First-principles data

1. MnNiV$_{2}$O$_{7}$ (space group C2, No. 5): r²SCAN (remark: not the ground state) Ni–neighbour distance averaged over the 6 closest atoms 2.052 Å, Mn–neighbour distance averaged over the 6 closest atoms 2.168 Å